DFT results

Crystal, Case, Functional, Remark, Shortest Ru–Al bond [Å], Largest bonded Ru–Al distance [Å], Minimum Ru–Ru bond length [Å], Maximum Ru–Ru bond length [Å], Minimum Ru–Cl bond distance to the adsorbed species [Å], d_max(Ru–Cl) to the adsorbate [Å]
clean RuAl(110) surface, "surface Ru atom (bonded to 6 Al and 4 Ru, and to 2 Cl of the adsorbate; 0.2 Å above the adsorbate-free surface's top heavy atom) beside reacted WCl6 (split into Cl4W (on Al and Ru) and 2 × Cl (on Al and Ru)), 1.00 nm⁻² coverage", r2SCAN+rVV10, other products may be lower, 2.57, 2.70, 2.89, 3.13, 2.50, 2.51